compound; case; method; remark; result
non-crystalline SiO2 with 4.1 surface OH groups per square nanometer; reaction O-H* + Ru(EtCp)(dmpd) → O-Ru(dmpd)* + EtCpH (Ru(EtCp)(dmpd) = (2,4-dimethylpentadienyl)(ethylcyclopentadienyl)ruthenium), 1.45 nm² supercell; HSE06-D3(BJ)//r2SCAN+rVV10; "r2SCAN+rVV10 missed its lab check on barriers; an approximate top, which may be no true saddle; one patch of a glass that a learned potential made; the saddle may be that of another motion; the slab has a lower form"; "activation energy E_a referenced to the adsorbed state 1.70 eV; apparent activation energy relative to the separated reactants 0.35 eV"
(2×1)-reconstructed Si(100) carrying one H on every dimer atom; etch step (*Si)2(*SiH)SiF + H2O(g) → (*Si)(*SiH)SiF(OH) + *SiH (H2O breaking the Si-Si back bond), 1.18 nm² surface cell; ωB97M-V//r2SCAN+rVV10; r2SCAN+rVV10 missed its lab check on barriers; "activation energy E_a, referenced to the adsorbed state 1.55 eV; E_TS relative to the separated reactants 1.18 eV; E_a,rev 1.66 eV; E_a,overall (largest rise from any state to a later one) 1.55 eV"